First-principles data

migration of the N atom deeper into ZrSi2 at its Si-terminated (021) surface, axes c < a < b, the most weakly bound atom of an adsorbed layer of 4.9 N atoms/nm² (3 per cell), with the others left on the surface, from its most stable site up to 2.58 Å deep to that 2.58 to 5.16 Å deep; r2SCAN+rVV10 on rescaled rev-vdW-DF2 geometries (remark: not checked against measurements; a lower route may have been missed); overall energy barrier without zero-point correction: 2.50 eV
Ta(110) with its terrace covered by 0.8 F per nm², etch step *TaF2 + *F → TaF3(g) (the Ta is an adatom, and takes F from the terrace), simulation cell with a 1.23 nm² cross-section parallel to the surface; rev-vdW-DF2//r2SCAN+rVV10 (remark: not checked against measurements; a structure isn't fully relaxed); largest cumulative energy rise from any state to a later one on the reaction and desorption pathway: 4.02 eV
Si0.5Ge0.5(100)-(2×1) surface, each dimer atom capped by one F, etch step (*Si)SiF3 + F(g) → *Si• + SiF4(g) (F• breaking the last Si-Si back bond; once the site has reacted with 2 F2), starting site geometry: one Si bound to F (1.56 Å), F (1.58 Å), F (1.59 Å) and Si (2.34 Å), cell area: 1.22 nm²; RPBE//r2SCAN+rVV10 (remark: r2SCAN+rVV10 missed its lab check on barriers; its electronic state is in doubt; no saddle was found; one random arrangement of the alloy; semilocal DFT tends to lower or remove radicals' barriers); largest cumulative energy rise from any state to a later one on the reaction and desorption pathway: 0.00 eV
clean a-HfO2, etch step *Hf + *OH + HF(g) → *Hf-F + H2O(g) (HF turning OH into H2O; once the site has reacted with 1 HF), simulation cell with a 1.19 nm² cross-section parallel to the surface; RPBE//r2SCAN+rVV10 (remark: not checked against measurements; a higher saddle may lie on the way; one patch of a glass that a learned potential made); largest cumulative energy rise from any state to a later one on the reaction and desorption pathway: 0.17 eV
GaN(10-10), with one NH2 on each top Ga and one H on each top N, reaction N-H* + Ga(NMe2)3 → N-Ga(NMe2)2* + HNMe2 (first ligand exchange), 0.99 nm² cell; r2SCAN+rVV10 (remark: this method missed its lab check on barriers; the path ends above the lowest product, and the step's own rise may be far lower); max(E_j − E_i) over all states i and later states j of the reaction path, including the desorbed state: 1.89 eV
F diffusion into the Si/Ti-terminated Ti5Si3(0001) surface, weakest-bound atom of a 10.4 atoms/nm² F adlayer (5 per supercell), from its preferred adsorption site to its preferred subsurface site in the top 2.15 Å, others still adsorbed; r2SCAN+rVV10 on rescaled rev-vdW-DF2 geometries (remark: not checked against measurements; the slab may have a lower magnetic state; metastable, as a structure with one of the layer's atoms under the surface lies lower); overall energy barrier without zero-point correction: 1.20 eV
outward diffusion of O at the Al/Ru-terminated RuAl(110) surface, the most weakly bound atom of an adsorbed layer of 5.3 O atoms/nm² (4 per cell), with the others left on the surface, from its most stable site 2.15 to 4.3 Å deep to that up to 2.15 Å deep; RPBE on rescaled rev-vdW-DF2 geometries (remark: not checked against measurements); overall energy barrier without zero-point correction: 1.05 eV
InF3 (01-12), ligand transfer F* + TiCl4 → Cl* + TiFCl3, which hands Cl to a top In atom (originally bonded to 6 F; already with 2 Cl in place of as many F), simulation cell with a 1.17 nm² cross-section parallel to the surface; ωB97M-V//r2SCAN+rVV10 (remark: r2SCAN+rVV10 missed its lab check on barriers; a higher saddle may lie on the way; a lower path may exist; no saddle was found; the ligand ends on another atom); largest cumulative energy rise from any state to a later one on the reaction and desorption pathway: 1.64 eV
SiO2(101) (α-cristobalite, 4.9 single silanols/nm²), reaction O-Ta(OEt)4* + H2O → O-Ta(OH)(OEt)3* + EtOH (co-reactant's ligand exchange; following O-H* + Ta(OEt)5 → O-Ta(OEt)4* + EtOH; the grafted Ta is bonded to one O and one OH of the surface), calculated in a cell of 1.63 square nanometers; RPBE//r2SCAN+rVV10 (remark: r2SCAN+rVV10 missed its lab check on barriers; the path ends above the lowest product, and the step's own rise may be far lower); overall barrier E_b (biggest climb from any state to a downstream state, up to and including desorption): 0.32 eV
(0001) surface of β-Si3N4 covered by 6.0 NH2 and 6.0 NH per nm², reaction N-H* + N-Si(SiCl3)Cl2* → (N)2Si(SiCl3)Cl* + HCl (later ligand exchange; following N-H* + Si2Cl6 → N-Si(SiCl3)Cl2* + HCl; the grafted Si is bonded to one NH of the surface; SiCl3 = trichlorosilyl), cell cross-section 1.50 nm² parallel to the surface; r2SCAN+rVV10 (remark: this method missed its lab check on barriers; may be largely strain; other bonds change too; the path ends above the lowest product, and the step's own rise may be far lower; the saddle may be that of another motion); max(E_j − E_i) over all states i and later states j of the reaction path, including the desorbed state: 1.87 eV
2×1-reconstructed Si(100) surface with each dimer atom capped by a single hydrogen atom, reaction Si-H* + AlH3(NMe3) → Si-AlH2(NMe3)* + H2 (ligand exchange on a hydrogen-ended surface), calculated in a cell of 1.18 square nanometers; HSE06-D3(BJ)//r2SCAN+rVV10 with a CCSD(T) cluster correction (remark: not checked against measurements; includes a rearrangement after desorption); overall barrier E_b (biggest climb from any state to a downstream state, up to and including desorption): 1.50 eV
α-Al2O3(0001), hydroxylated, 15.3 bridging OH groups/nm², reaction O-H* + Mn(iPr-amd)2 → O-Mn(iPr-amd)* + HiPr-amd (first ligand exchange; iPr-amd = N,N'-diisopropylacetamidinato), cell cross-section 1.37 nm² parallel to the surface; r2SCAN+rVV10 (remark: this method missed its lab check on barriers); max(E_j − E_i) over all states i and later states j of the reaction path, including the desorbed state: 1.05 eV
fluorinated β-Ga2O3(010) with 11.6 F/nm², ligand transfer F* + AlCl3 → Cl* + AlFCl2, which hands Cl to a top Ga atom (originally bonded to 3 F and 2 O), simulation cell with a 1.37 nm² cross-section parallel to the surface; ωB97M-V//r2SCAN+rVV10 (remark: r2SCAN+rVV10 missed its lab check on barriers; a higher saddle may lie on the way; a more strongly bound state lies off this path; the surface is metastable, as it has a lower form); largest cumulative energy rise from any state to a later one on the reaction and desorption pathway: 1.97 eV
near-surface diffusion of N away from the bulk in Al/Ni-terminated NiAl(110), least strongly bound atom of the N adlayer (5.7 nm⁻², 4 per cell), from its lowest-energy site within 2.15 Å below the surface to its lowest-energy adsorption site, other adatoms remaining on the surface; r2SCAN+rVV10 on rescaled rev-vdW-DF2 geometries (remark: not checked against measurements); overall energy barrier without zero-point correction: 0.97 eV
H-covered InN(0001), reaction NH2(g) + H* → NH3(g) (abstraction by a radical) at a surface In atom, H on three top atoms in four, 1.30 nm² cell; RPBE//r2SCAN+rVV10 (remark: r2SCAN+rVV10 missed its lab check on barriers; its electronic state is in doubt; no saddle was found); max(E_j − E_i) over all states i and later states j of the reaction path, including the desorbed state: 0.88 eV
α-AlF3(01-12) with one added AlF3 unit, ligand transfer F* + AlCl(CH3)2 → CH3* + AlFCl(CH3), which hands CH3 to the added Al atom (originally bonded to 5 F), 1.92 nm² cell; r2SCAN+rVV10 (remark: this method missed its lab check on barriers; a higher saddle may lie on the way; a more strongly bound state lies off this path; the barrier may be largely the molecule's release from another site); largest cumulative energy rise from any state to a later one on the reaction and desorption pathway: 2.12 eV
B diffusion into the Cu(100) surface, B at 1.7 at./nm², from its strongest binding site on the surface to its strongest within 2.15 Å below it; rev-vdW-DF2 (remark: not checked against measurements); overall energy barrier without zero-point correction: 0.52 eV; ΔZPE‡: -0.02 eV; pre-exponential factor k_0 of the rate coefficient at 300 °C: 6.7e+12 s⁻¹
Ge(110), with one F on each top Ge atom, etch step (*Ge)GeF3 + F(g) → *Ge• + GeF4(g) (F• breaking the last Ge-Ge back bond; once the site has reacted with 2 F2), 1.36 nm² cell; HSE06-D3(BJ)//r2SCAN+rVV10 (remark: this method missed its lab check on barriers; no saddle was found; other bonds change too; semilocal DFT tends to lower or remove radicals' barriers); largest cumulative energy rise from any state to a later one on the reaction and desorption pathway: 0.44 eV
outward diffusion of H at the stepped Rh(211) surface, 1.4 H atoms/nm², from its most stable site 2.15 to 4.3 Å deep to that up to 2.15 Å deep; BEEF-vdW on rescaled rev-vdW-DF2 geometries (remark: the same calculation in rev-vdW-DF2 missed its lab check); overall energy barrier without zero-point correction: 0.39 eV
B out-diffusion at the Mo/Si-terminated tetragonal MoSi2(110) surface, from the preferred subsurface site in the top 2.15 Å to the preferred adsorption site, at 1.9 B atoms per nm²; RPBE on rescaled rev-vdW-DF2 geometries (remark: not checked against measurements; metastable, as a structure with a displaced host atom lies lower; the highest saddle may be that of a move along the surface; the saddle leads to a state with a displaced host atom); overall energy barrier without zero-point correction: 0.15 eV
amorphous AlOF, ligand transfer F* + HCOOH → HCOO* + HF, which hands HCOO to a top Al atom (originally bonded to 4 F and 2 O), 1.39 nm² cell; ωB97M-V//r2SCAN+rVV10 (remark: r2SCAN+rVV10 missed its lab check on barriers; a higher saddle may lie on the way; one site of one small amorphous model; other bonds change too; the barrier may be largely the molecule's release from another site; the product has a lower form; the starting site has a lower form); largest cumulative energy rise from any state to a later one on the reaction and desorption pathway: 3.27 eV
N out-diffusion at the stepped Ru(10-15) surface, least strongly bound atom of the N adlayer (9.9 nm⁻², 10 per cell), from its lowest-energy site within 2.15 Å below the surface to its lowest-energy adsorption site, other adatoms remaining on the surface; BEEF-vdW on rescaled rev-vdW-DF2 geometries (remark: not checked against measurements; the saddle leads to a state with another adatom moved); overall energy barrier without zero-point correction: 1.41 eV
out-diffusion of H at Si-terminated MnP-structured RhSi(011), axis convention b < a < c, 10.1 H atoms per nm² (8 per cell), most weakly bound atom from the most stable site within the top 2.15 Å below the surface to the most stable surface site, other atoms of the layer left on the surface; r2SCAN+rVV10 on rescaled rev-vdW-DF2 geometries (remark: not checked against measurements); overall energy barrier without zero-point correction: 0.12 eV
outward B diffusion at Mo(111), 1.9 B/nm², most stable site at 2.15–4.3 Å depth → most stable site at depth ≤ 2.15 Å; RPBE on rescaled rev-vdW-DF2 geometries (remark: not checked against measurements); overall energy barrier without zero-point correction: 1.50 eV
migration of the F atom deeper into IrSi at its Si-terminated (011) surface, axis order b < a < c, weakest-bound atom of the adsorbed F layer, 5.1 nm⁻² or 4 per cell, with the others on the surface, most stable site (depth ≤ 2.15 Å) to most stable site (depth 2.15–4.3 Å); r2SCAN+rVV10 on rescaled rev-vdW-DF2 geometries (remark: not checked against measurements; a host atom moved far off its site; a whole plane shifted sideways, so it may depend on the slab's size); overall energy barrier without zero-point correction: 1.75 eV
hydroxylated rutile SnO2(110) with 4.7 on-top OH and 4.7 bridging OH per square nanometre, reaction O-SnMe(NMe2)2* + H2O → O-SnMe(NMe2)(OH)* + HNMe2 (co-reactant's ligand exchange; following O-H* + SnMe(NMe2)3 → O-SnMe(NMe2)2* + HNMe2; the grafted Sn is bonded to one O and one OH of the surface), cell cross-section 1.29 nm² parallel to the surface; RPBE//r2SCAN+rVV10 (remark: r2SCAN+rVV10 missed its lab check on barriers; a barrierless path may exist; a lower path may exist; a structure isn't fully relaxed; charge probably enters the slab's conduction band, so it's sensitive to the k-mesh and method; no saddle was found; sensitive to the slab's thickness); max(E_j − E_i) over all states i and later states j of the reaction path, including the desorbed state: 0.69 eV
MgF2 (110), ligand transfer F* + SiHCl(CH3)2 → H* + SiFCl(CH3)2, which hands H to a top Mg atom (originally bonded to 5 F), simulation cell with a 1.58 nm² cross-section parallel to the surface; RPBE//r2SCAN+rVV10 (remark: r2SCAN+rVV10 missed its lab check on barriers; a lower path may exist; the barrier may be largely the molecule's release from another site; the ligand ends on another atom); largest cumulative energy rise from any state to a later one on the reaction and desorption pathway: 1.81 eV
HfF4 (100), ligand transfer F* + SiHCl(CH3)2 → Cl* + SiHF(CH3)2, which hands Cl to a top Hf atom (originally bonded to 6 F), simulation cell with a 1.52 nm² cross-section parallel to the surface; HSE06-D3(BJ)//r2SCAN+rVV10 (remark: r2SCAN+rVV10 missed its lab check on barriers; a more strongly bound state lies off this path); largest cumulative energy rise from any state to a later one on the reaction and desorption pathway: 0.84 eV
β-ZrF4(100), ligand transfer F* + SiHCl(CH3)2 → Cl* + SiHF(CH3)2, which hands Cl to a top Zr atom (originally bonded to 6 F), 1.54 nm² cell; ωB97M-V//r2SCAN+rVV10 (remark: r2SCAN+rVV10 missed its lab check on barriers; a more strongly bound state lies off this path); largest cumulative energy rise from any state to a later one on the reaction and desorption pathway: 0.90 eV
outward diffusion of F at the Nb(110) surface, 1.6 F atoms/nm², from its most stable site 2.15 to 4.3 Å deep to that up to 2.15 Å deep; rev-vdW-DF2 (remark: not checked against measurements); overall energy barrier without zero-point correction: 0.85 eV; ΔZPE‡: -0.01 eV; pre-exponential factor k_0 of the rate coefficient at 300 °C: 4.8e+12 s⁻¹
diffusion of subsurface F toward the Si-terminated Mo3Si(110) surface, weakest-bound F_ads of 7 per cell (10.3 atoms nm⁻²), starting 2.15–4.3 Å below the surface and ending in the first 2.15 Å below it, both at minimum-energy sites, coadsorbates staying on the surface; BEEF-vdW on rescaled rev-vdW-DF2 geometries (remark: not checked against measurements); overall energy barrier without zero-point correction: 0.25 eV
inward diffusion of O at the N-terminated ε-TaN(10-11) surface, 1.2 O atoms/nm², from its most stable site on the surface to that up to 2.15 Å deep; BEEF-vdW on rescaled rev-vdW-DF2 geometries (remark: not checked against measurements); overall energy barrier without zero-point correction: 2.70 eV